Relaxed structures from a DFT study of the ligand transfer O* + NbCl5 → O-NbCl4* + Cl*, which hands Cl to a top Mg atom (originally bonded to 5 O) on bare MgO(100)

They can include metastable forms and reference structures, such as a clean host or a free molecule. Learned potentials proposed many of the starting structures, and made any amorphous part.

A slab (Cl5Mg48NbO48), relaxed in r2SCAN+rVV10 with the first 32 atoms held:
102
Lattice="11.8655 0 0 0 11.8655 0 0 0 22.5" pbc="T T F"
O 1.464 1.476 6
O 4.431 1.476 6
O 7.397 1.476 6
O 10.364 1.476 6
Mg 2.948 2.96 6.04
Mg 5.915 2.96 6.04
Mg 8.881 2.96 6.04
Mg 11.847 2.96 6.04
O 1.464 4.442 6
O 4.431 4.442 6
O 7.397 4.442 6
O 10.364 4.442 6
Mg 2.948 5.926 6.04
Mg 5.915 5.926 6.04
Mg 8.881 5.926 6.04
Mg 11.847 5.926 6.04
O 1.464 7.408 6
O 4.431 7.408 6
O 7.397 7.408 6
O 10.364 7.408 6
Mg 2.948 8.892 6.04
Mg 5.915 8.892 6.04
Mg 8.881 8.892 6.04
Mg 11.847 8.892 6.04
O 1.464 10.375 6
O 4.431 10.375 6
O 7.397 10.375 6
O 10.364 10.375 6
Mg 2.948 11.859 6.04
Mg 5.915 11.859 6.04
Mg 8.881 11.859 6.04
Mg 11.847 11.859 6.04
Mg 7.397 4.442 8.019
Mg 1.465 1.473 8.117
Mg 4.423 1.468 8.119
Mg 7.398 1.482 8.146
Mg 10.371 1.469 8.12
O 2.951 2.959 8.115
O 11.844 2.959 8.115
Mg 1.465 4.442 8.114
Mg 4.437 4.442 8.147
Mg 10.358 4.442 8.146
O 2.951 5.926 8.115
O 11.844 5.926 8.115
Mg 1.465 7.412 8.117
Mg 4.423 7.416 8.12
Mg 7.397 7.403 8.146
Mg 10.371 7.417 8.119
O 2.944 8.896 8.108
O 5.914 8.889 8.115
O 8.881 8.889 8.114
O 11.851 8.896 8.108
Mg 1.465 10.375 8.11
Mg 4.428 10.375 8.117
Mg 7.397 10.375 8.114
Mg 10.367 10.375 8.117
O 2.944 11.854 8.108
O 5.914 11.861 8.115
O 8.881 11.861 8.115
O 11.851 11.854 8.108
O 5.943 2.988 8.17
O 8.852 2.988 8.17
O 5.943 5.897 8.17
O 8.852 5.897 8.17
O 4.396 1.441 10.199
O 10.399 1.441 10.199
O 1.465 1.476 10.229
O 7.397 1.487 10.216
Mg 2.932 2.955 10.203
Mg 11.863 2.954 10.203
O 1.465 4.442 10.228
O 4.442 4.443 10.216
O 10.353 4.443 10.216
Mg 2.931 5.93 10.203
Mg 11.863 5.93 10.203
O 1.465 7.409 10.228
O 4.396 7.444 10.199
O 7.398 7.398 10.216
O 10.399 7.444 10.199
Mg 2.94 8.9 10.197
Mg 5.91 8.909 10.203
Mg 8.885 8.907 10.203
Mg 11.854 8.899 10.197
O 1.465 10.375 10.227
O 4.431 10.375 10.228
O 7.397 10.375 10.228
O 10.364 10.375 10.228
Mg 5.91 11.842 10.203
Mg 8.885 11.842 10.203
Mg 2.941 11.851 10.197
Mg 11.855 11.851 10.197
Mg 5.811 2.855 10.314
Mg 8.984 2.856 10.314
Mg 5.81 6.029 10.313
Mg 8.984 6.029 10.312
O 7.399 4.44 10.952
Cl 5.704 2.746 12.901
Cl 9.092 2.746 12.902
Nb 7.399 4.442 12.881
Cl 5.704 6.136 12.901
Cl 9.092 6.136 12.902
Cl 7.398 4.441 15.221

A slab (Cl5Mg48NbO48), relaxed in r2SCAN+rVV10 with the first 32 atoms held:
102
Lattice="11.8655 0 0 0 11.8655 0 0 0 22.5" pbc="T T F"
O 1.464 1.476 6
O 4.431 1.476 6
O 7.397 1.476 6
O 10.364 1.476 6
Mg 2.948 2.96 6.04
Mg 5.915 2.96 6.04
Mg 8.881 2.96 6.04
Mg 11.847 2.96 6.04
O 1.464 4.442 6
O 4.431 4.442 6
O 7.397 4.442 6
O 10.364 4.442 6
Mg 2.948 5.926 6.04
Mg 5.915 5.926 6.04
Mg 8.881 5.926 6.04
Mg 11.847 5.926 6.04
O 1.464 7.408 6
O 4.431 7.408 6
O 7.397 7.408 6
O 10.364 7.408 6
Mg 2.948 8.892 6.04
Mg 5.915 8.892 6.04
Mg 8.881 8.892 6.04
Mg 11.847 8.892 6.04
O 1.464 10.375 6
O 4.431 10.375 6
O 7.397 10.375 6
O 10.364 10.375 6
Mg 2.948 11.859 6.04
Mg 5.915 11.859 6.04
Mg 8.881 11.859 6.04
Mg 11.847 11.859 6.04
Mg 4.435 4.443 8.003
Mg 1.44 1.462 8.114
Mg 4.435 1.477 8.14
Mg 7.435 1.472 8.129
Mg 10.348 1.487 8.133
O 8.871 2.959 8.112
O 11.863 2.959 8.116
Mg 1.456 4.44 8.141
Mg 10.349 4.425 8.128
O 8.87 5.931 8.12
O 11.86 5.933 8.112
Mg 1.445 7.424 8.111
Mg 4.432 7.409 8.138
Mg 7.418 7.42 8.114
Mg 10.361 7.407 8.121
O 2.95 8.887 8.121
O 5.912 8.886 8.121
O 8.883 8.894 8.109
O 11.845 8.895 8.11
Mg 1.456 10.377 8.118
Mg 4.433 10.378 8.114
Mg 7.407 10.38 8.121
Mg 10.362 10.381 8.113
O 8.882 11.847 8.108
O 11.85 11.848 8.104
O 2.95 11.864 8.121
O 5.909 11.861 8.118
O 2.978 2.988 8.169
O 5.879 2.987 8.165
Mg 7.416 4.427 8.156
O 2.977 5.9 8.169
O 5.881 5.904 8.163
O 1.432 1.435 10.215
O 7.413 1.417 10.203
O 10.385 1.449 10.186
O 4.428 1.515 10.237
Mg 6.063 2.832 10.245
Mg 11.796 2.95 10.229
O 1.509 4.448 10.229
O 7.325 4.462 10.22
O 10.39 4.465 10.179
Mg 8.91 5.907 10.229
Mg 11.815 5.928 10.202
Mg 6.047 6.056 10.249
O 4.429 7.374 10.234
O 10.363 7.413 10.229
O 1.428 7.45 10.215
O 7.433 7.45 10.219
Mg 2.939 8.919 10.204
Mg 5.927 8.919 10.205
Mg 8.893 8.901 10.202
Mg 11.831 8.903 10.201
O 1.467 10.374 10.23
O 4.431 10.375 10.236
O 7.397 10.369 10.231
O 10.365 10.368 10.228
Mg 2.938 11.838 10.205
Mg 5.93 11.837 10.205
Mg 8.898 11.864 10.22
Mg 11.829 11.852 10.199
Mg 2.81 2.831 10.258
Mg 2.813 6.056 10.256
Mg 8.929 2.946 10.479
O 4.425 4.438 10.869
Nb 4.428 4.438 12.677
Cl 9.096 3.032 12.859
Cl 2.694 2.879 13.063
Cl 2.803 6.096 13.118
Cl 6.058 6.066 13.101
Cl 5.95 2.8 13.174

A slab (Cl5Mg48NbO48), relaxed in r2SCAN+rVV10 with the first 32 atoms held:
102
Lattice="11.8655 0 0 0 11.8655 0 0 0 22.5" pbc="T T F"
O 1.464 1.476 6
O 4.431 1.476 6
O 7.397 1.476 6
O 10.364 1.476 6
Mg 2.948 2.96 6.04
Mg 5.915 2.96 6.04
Mg 8.881 2.96 6.04
Mg 11.847 2.96 6.04
O 1.464 4.442 6
O 4.431 4.442 6
O 7.397 4.442 6
O 10.364 4.442 6
Mg 2.948 5.926 6.04
Mg 5.915 5.926 6.04
Mg 8.881 5.926 6.04
Mg 11.847 5.926 6.04
O 1.464 7.408 6
O 4.431 7.408 6
O 7.397 7.408 6
O 10.364 7.408 6
Mg 2.948 8.892 6.04
Mg 5.915 8.892 6.04
Mg 8.881 8.892 6.04
Mg 11.847 8.892 6.04
O 1.464 10.375 6
O 4.431 10.375 6
O 7.397 10.375 6
O 10.364 10.375 6
Mg 2.948 11.859 6.04
Mg 5.915 11.859 6.04
Mg 8.881 11.859 6.04
Mg 11.847 11.859 6.04
Mg 1.468 4.442 8.003
Mg 1.468 1.477 8.14
Mg 4.469 1.473 8.129
Mg 7.382 1.487 8.133
Mg 10.339 1.461 8.114
O 5.904 2.959 8.111
O 8.896 2.959 8.116
Mg 7.382 4.425 8.128
Mg 10.355 4.441 8.141
O 5.904 5.931 8.121
O 8.894 5.933 8.112
Mg 1.466 7.409 8.138
Mg 4.452 7.42 8.114
Mg 7.395 7.407 8.121
Mg 10.344 7.424 8.111
O 2.945 8.886 8.121
O 5.917 8.894 8.109
O 8.879 8.895 8.11
O 11.849 8.886 8.121
Mg 1.467 10.378 8.114
Mg 4.441 10.38 8.121
Mg 7.396 10.38 8.113
Mg 10.355 10.377 8.118
O 5.916 11.847 8.109
O 8.884 11.848 8.104
O 2.943 11.861 8.118
O 11.849 11.864 8.121
O 0.011 2.988 8.169
O 2.913 2.987 8.165
Mg 4.45 4.426 8.156
O 0.011 5.9 8.169
O 2.915 5.904 8.163
O 4.448 1.417 10.204
O 7.419 1.449 10.187
O 10.331 1.435 10.214
O 1.461 1.515 10.237
Mg 3.096 2.831 10.247
Mg 8.831 2.951 10.229
O 10.407 4.448 10.229
O 4.358 4.461 10.22
O 7.423 4.466 10.18
Mg 5.944 5.907 10.229
Mg 8.849 5.928 10.203
Mg 3.081 6.056 10.248
O 1.463 7.374 10.234
O 7.397 7.413 10.229
O 10.328 7.45 10.215
O 4.466 7.45 10.219
Mg 2.961 8.919 10.205
Mg 5.927 8.902 10.201
Mg 8.865 8.903 10.201
Mg 11.838 8.919 10.204
O 1.464 10.375 10.235
O 4.431 10.369 10.23
O 7.398 10.368 10.229
O 10.366 10.374 10.23
Mg 2.964 11.836 10.204
Mg 11.838 11.838 10.205
Mg 5.932 11.864 10.221
Mg 8.863 11.852 10.2
Mg 11.709 2.831 10.256
Mg 11.713 6.055 10.257
Mg 5.962 2.946 10.482
O 1.457 4.438 10.869
Nb 1.461 4.437 12.677
Cl 6.129 3.035 12.861
Cl 11.593 2.88 13.067
Cl 3.09 6.063 13.108
Cl 11.7 6.096 13.114
Cl 2.982 2.796 13.17

A slab (Cl5Mg48NbO48), relaxed in r2SCAN+rVV10 with the first 32 atoms held:
102
Lattice="11.8655 0 0 0 11.8655 0 0 0 22.5" pbc="T T F"
O 1.464 1.476 6
O 4.431 1.476 6
O 7.397 1.476 6
O 10.364 1.476 6
Mg 2.948 2.96 6.04
Mg 5.915 2.96 6.04
Mg 8.881 2.96 6.04
Mg 11.847 2.96 6.04
O 1.464 4.442 6
O 4.431 4.442 6
O 7.397 4.442 6
O 10.364 4.442 6
Mg 2.948 5.926 6.04
Mg 5.915 5.926 6.04
Mg 8.881 5.926 6.04
Mg 11.847 5.926 6.04
O 1.464 7.408 6
O 4.431 7.408 6
O 7.397 7.408 6
O 10.364 7.408 6
Mg 2.948 8.892 6.04
Mg 5.915 8.892 6.04
Mg 8.881 8.892 6.04
Mg 11.847 8.892 6.04
O 1.464 10.375 6
O 4.431 10.375 6
O 7.397 10.375 6
O 10.364 10.375 6
Mg 2.948 11.859 6.04
Mg 5.915 11.859 6.04
Mg 8.881 11.859 6.04
Mg 11.847 11.859 6.04
Mg 1.468 1.476 8.003
Mg 7.382 1.458 8.128
Mg 10.355 1.474 8.141
O 5.904 2.964 8.12
O 8.894 2.966 8.113
Mg 1.466 4.443 8.138
Mg 7.394 4.441 8.121
Mg 4.451 4.453 8.114
Mg 10.344 4.458 8.111
O 2.945 5.919 8.122
O 5.917 5.928 8.109
O 8.878 5.929 8.11
O 11.849 5.92 8.121
Mg 1.467 7.411 8.114
Mg 4.44 7.414 8.121
Mg 7.396 7.414 8.113
Mg 10.355 7.411 8.118
O 2.943 8.894 8.118
O 5.916 8.881 8.108
O 8.884 8.882 8.104
O 11.85 8.897 8.121
Mg 1.468 10.376 8.14
Mg 4.468 10.371 8.129
Mg 7.382 10.386 8.133
Mg 10.339 10.361 8.114
O 5.905 11.858 8.112
O 8.897 11.858 8.116
O 0.011 0.022 8.169
O 2.913 0.02 8.165
Mg 4.45 1.46 8.156
O 0.011 2.933 8.169
O 2.915 2.937 8.163
O 4.358 1.495 10.22
O 7.423 1.499 10.18
O 10.408 1.482 10.229
Mg 5.943 2.94 10.23
Mg 8.849 2.962 10.202
Mg 3.081 3.089 10.25
O 1.463 4.408 10.235
O 7.397 4.447 10.23
O 4.466 4.484 10.219
O 10.328 4.484 10.215
Mg 5.927 5.936 10.201
Mg 8.864 5.937 10.201
Mg 2.961 5.952 10.206
Mg 11.838 5.953 10.204
O 1.464 7.409 10.236
O 4.431 7.403 10.23
O 7.398 7.402 10.228
O 10.366 7.408 10.23
Mg 2.964 8.87 10.204
Mg 5.931 8.897 10.22
Mg 8.863 8.886 10.199
Mg 11.838 8.871 10.205
O 4.447 10.316 10.203
O 7.419 10.348 10.187
O 10.331 10.335 10.214
O 1.461 10.414 10.237
Mg 3.097 11.73 10.246
Mg 8.83 11.85 10.229
Mg 11.713 3.089 10.256
Mg 11.71 11.731 10.257
Mg 5.963 11.845 10.48
O 1.457 1.472 10.868
Nb 1.462 1.471 12.677
Cl 6.127 0.073 12.86
Cl 3.092 3.099 13.1
Cl 11.704 3.13 13.12
Cl 11.593 11.777 13.062
Cl 2.983 11.699 13.175

A slab (Cl5Mg48NbO48), relaxed in r2SCAN+rVV10 with the first 32 atoms held:
102
Lattice="11.8655 0 0 0 11.8655 0 0 0 22.5" pbc="T T F"
O 1.464 1.476 6
O 4.431 1.476 6
O 7.397 1.476 6
O 10.364 1.476 6
Mg 2.948 2.96 6.04
Mg 5.915 2.96 6.04
Mg 8.881 2.96 6.04
Mg 11.847 2.96 6.04
O 1.464 4.442 6
O 4.431 4.442 6
O 7.397 4.442 6
O 10.364 4.442 6
Mg 2.948 5.926 6.04
Mg 5.915 5.926 6.04
Mg 8.881 5.926 6.04
Mg 11.847 5.926 6.04
O 1.464 7.408 6
O 4.431 7.408 6
O 7.397 7.408 6
O 10.364 7.408 6
Mg 2.948 8.892 6.04
Mg 5.915 8.892 6.04
Mg 8.881 8.892 6.04
Mg 11.847 8.892 6.04
O 1.464 10.375 6
O 4.431 10.375 6
O 7.397 10.375 6
O 10.364 10.375 6
Mg 2.948 11.859 6.04
Mg 5.915 11.859 6.04
Mg 8.881 11.859 6.04
Mg 11.847 11.859 6.04
Mg 4.431 1.476 8.019
Mg 1.471 1.476 8.147
Mg 7.392 1.476 8.146
Mg 10.364 1.476 8.115
O 8.878 2.96 8.114
O 11.85 2.96 8.113
Mg 1.457 4.45 8.119
Mg 4.431 4.437 8.146
Mg 10.364 4.446 8.118
Mg 7.405 4.45 8.119
O 2.948 5.923 8.113
O 5.914 5.923 8.114
O 8.885 5.93 8.107
O 11.843 5.93 8.108
Mg 1.461 7.409 8.117
Mg 4.431 7.409 8.115
Mg 7.401 7.409 8.118
Mg 10.364 7.409 8.11
O 2.948 8.895 8.114
O 5.914 8.895 8.114
O 8.885 8.888 8.108
O 11.843 8.888 8.108
Mg 1.457 10.368 8.119
Mg 4.431 10.381 8.146
Mg 7.405 10.368 8.119
Mg 10.364 10.372 8.118
O 8.878 11.858 8.114
O 11.85 11.858 8.114
O 2.976 0.021 8.169
O 5.885 0.021 8.169
O 2.977 2.931 8.17
O 5.886 2.93 8.169
O 1.475 1.476 10.214
O 7.386 1.476 10.216
O 10.364 1.476 10.228
Mg 8.897 2.964 10.203
Mg 11.83 2.963 10.204
O 4.431 4.432 10.216
O 10.364 4.443 10.228
O 1.429 4.478 10.198
O 7.433 4.478 10.199
Mg 2.943 5.942 10.204
Mg 5.918 5.942 10.203
Mg 8.888 5.933 10.197
Mg 11.839 5.933 10.197
O 1.464 7.409 10.228
O 4.431 7.408 10.228
O 7.397 7.409 10.228
O 10.364 7.409 10.227
Mg 2.944 8.876 10.203
Mg 5.919 8.876 10.203
Mg 8.888 8.884 10.197
Mg 11.84 8.885 10.197
O 1.429 10.34 10.199
O 7.433 10.34 10.199
O 4.431 10.385 10.215
O 10.364 10.375 10.228
Mg 8.897 11.854 10.204
Mg 11.831 11.854 10.203
Mg 2.844 3.063 10.315
Mg 6.017 3.064 10.315
Mg 2.844 11.755 10.315
Mg 6.017 11.755 10.313
O 4.43 1.473 10.953
Nb 4.43 1.474 12.881
Cl 2.735 3.168 12.899
Cl 6.125 3.168 12.905
Cl 2.734 11.647 12.9
Cl 6.125 11.648 12.903
Cl 4.424 1.473 15.221

A slab (Cl5Mg48NbO48), relaxed in r2SCAN+rVV10 with the first 32 atoms held:
102
Lattice="11.8655 0 0 0 11.8655 0 0 0 22.5" pbc="T T F"
O 1.464 1.476 6
O 4.431 1.476 6
O 7.397 1.476 6
O 10.364 1.476 6
Mg 2.948 2.96 6.04
Mg 5.915 2.96 6.04
Mg 8.881 2.96 6.04
Mg 11.847 2.96 6.04
O 1.464 4.442 6
O 4.431 4.442 6
O 7.397 4.442 6
O 10.364 4.442 6
Mg 2.948 5.926 6.04
Mg 5.915 5.926 6.04
Mg 8.881 5.926 6.04
Mg 11.847 5.926 6.04
O 1.464 7.408 6
O 4.431 7.408 6
O 7.397 7.408 6
O 10.364 7.408 6
Mg 2.948 8.892 6.04
Mg 5.915 8.892 6.04
Mg 8.881 8.892 6.04
Mg 11.847 8.892 6.04
O 1.464 10.375 6
O 4.431 10.375 6
O 7.397 10.375 6
O 10.364 10.375 6
Mg 2.948 11.859 6.04
Mg 5.915 11.859 6.04
Mg 8.881 11.859 6.04
Mg 11.847 11.859 6.04
Mg 1.468 4.443 8.003
Mg 1.468 1.477 8.14
Mg 4.469 1.473 8.129
Mg 7.382 1.487 8.133
Mg 10.339 1.462 8.114
O 5.904 2.959 8.111
O 8.896 2.959 8.116
Mg 7.382 4.425 8.128
Mg 10.355 4.441 8.141
O 5.904 5.931 8.121
O 8.894 5.933 8.112
Mg 1.466 7.409 8.138
Mg 4.452 7.42 8.114
Mg 7.395 7.407 8.121
Mg 10.344 7.424 8.111
O 2.945 8.886 8.121
O 5.917 8.894 8.109
O 8.879 8.895 8.11
O 11.849 8.886 8.121
Mg 1.467 10.378 8.114
Mg 4.441 10.38 8.121
Mg 7.396 10.38 8.113
Mg 10.355 10.377 8.118
O 5.916 11.847 8.109
O 8.884 11.848 8.104
O 2.943 11.861 8.118
O 11.85 11.864 8.121
O 0.011 2.988 8.169
O 2.913 2.987 8.165
Mg 4.45 4.426 8.156
O 0.011 5.9 8.169
O 2.915 5.904 8.163
O 4.447 1.417 10.204
O 7.419 1.449 10.187
O 10.331 1.435 10.214
O 1.461 1.515 10.237
Mg 3.096 2.831 10.247
Mg 8.83 2.951 10.229
O 10.407 4.448 10.229
O 4.358 4.461 10.22
O 7.423 4.465 10.18
Mg 5.944 5.907 10.229
Mg 8.849 5.928 10.203
Mg 3.081 6.056 10.248
O 1.463 7.374 10.235
O 7.397 7.413 10.229
O 4.466 7.45 10.219
O 10.328 7.45 10.215
Mg 2.961 8.919 10.205
Mg 5.927 8.902 10.201
Mg 8.864 8.903 10.201
Mg 11.838 8.919 10.204
O 1.464 10.375 10.235
O 4.431 10.369 10.23
O 7.398 10.368 10.228
O 10.366 10.374 10.23
Mg 2.964 11.836 10.204
Mg 11.838 11.837 10.205
Mg 5.932 11.864 10.221
Mg 8.863 11.852 10.199
Mg 11.709 2.831 10.256
Mg 11.713 6.055 10.257
Mg 5.962 2.946 10.482
O 1.457 4.438 10.869
Nb 1.46 4.438 12.678
Cl 6.132 3.035 12.861
Cl 11.592 2.881 13.068
Cl 3.09 6.063 13.107
Cl 11.701 6.097 13.114
Cl 2.982 2.797 13.171

A slab (Cl5Mg48NbO48), relaxed in r2SCAN+rVV10 with the first 32 atoms held:
102
Lattice="11.8655 0 0 0 11.8655 0 0 0 22.5" pbc="T T F"
O 1.464 1.476 6
O 4.431 1.476 6
O 7.397 1.476 6
O 10.364 1.476 6
Mg 2.948 2.96 6.04
Mg 5.915 2.96 6.04
Mg 8.881 2.96 6.04
Mg 11.847 2.96 6.04
O 1.464 4.442 6
O 4.431 4.442 6
O 7.397 4.442 6
O 10.364 4.442 6
Mg 2.948 5.926 6.04
Mg 5.915 5.926 6.04
Mg 8.881 5.926 6.04
Mg 11.847 5.926 6.04
O 1.464 7.408 6
O 4.431 7.408 6
O 7.397 7.408 6
O 10.364 7.408 6
Mg 2.948 8.892 6.04
Mg 5.915 8.892 6.04
Mg 8.881 8.892 6.04
Mg 11.847 8.892 6.04
O 1.464 10.375 6
O 4.431 10.375 6
O 7.397 10.375 6
O 10.364 10.375 6
Mg 2.948 11.859 6.04
Mg 5.915 11.859 6.04
Mg 8.881 11.859 6.04
Mg 11.847 11.859 6.04
Mg 7.419 4.421 7.992
Mg 1.458 1.478 8.131
Mg 4.41 1.46 8.116
Mg 10.358 1.485 8.136
O 8.842 2.983 8.114
O 11.837 2.961 8.124
Mg 1.457 4.439 8.147
Mg 4.404 4.447 8.14
O 2.961 5.914 8.148
O 11.831 5.927 8.122
Mg 1.464 7.409 8.128
Mg 4.398 7.427 8.122
Mg 7.415 7.419 8.118
Mg 10.39 7.424 8.109
O 2.942 8.899 8.101
O 5.924 8.881 8.112
O 8.89 8.886 8.109
O 11.849 8.896 8.106
Mg 1.464 10.379 8.109
Mg 4.427 10.378 8.113
Mg 7.405 10.378 8.109
Mg 10.377 10.385 8.114
O 2.945 11.854 8.102
O 5.928 11.861 8.107
O 8.883 11.852 8.116
O 11.853 11.852 8.104
Mg 7.439 1.48 8.151
O 2.967 2.977 8.153
O 5.931 3.016 8.201
Mg 10.339 4.413 8.16
O 5.938 5.871 8.197
O 8.846 5.9 8.159
O 4.435 1.419 10.146
O 10.414 1.419 10.186
O 1.46 1.456 10.221
O 7.421 1.466 10.231
Mg 5.883 2.741 10.232
Mg 11.841 2.942 10.239
O 1.405 4.434 10.219
O 10.267 4.465 10.23
Mg 11.857 5.927 10.217
Mg 9.033 6.061 10.246
Mg 5.875 6.151 10.225
O 1.443 7.434 10.212
O 7.462 7.372 10.184
O 4.412 7.471 10.162
O 10.404 7.45 10.228
Mg 2.94 8.909 10.202
Mg 5.901 8.935 10.21
Mg 8.903 8.924 10.193
Mg 11.864 8.91 10.204
O 1.473 10.377 10.221
O 4.435 10.378 10.218
O 7.402 10.357 10.222
O 10.37 10.367 10.221
Mg 5.918 11.815 10.193
Mg 8.905 11.835 10.217
Mg 11.862 11.849 10.207
Mg 2.947 11.851 10.199
Mg 2.867 2.919 10.341
Mg 2.85 5.981 10.353
O 4.339 4.506 10.503
Mg 9.049 2.769 10.695
O 6.602 4.325 11.351
Nb 5.152 4.585 12.498
Cl 3.708 2.639 12.772
Cl 3.052 5.83 12.894
Cl 6.031 6.775 12.868
Cl 9.227 2.83 12.978
Cl 6.078 3.829 14.441
